Calculated properties

antiparallel bilayer ZrSe2 halfway between the AbC AcB and AbC BaC stackings, P = 4 GPa along the layer normal, ABC notation starting at the bottom, uppercase for anion sites
functional: LDA
remark: not checked against measurements
ΔE (ΔH) relative to AbC AcB stacking: 34.10 meV per unit cell
interlayer separation measured between the facing planes of atoms: 2.694 Å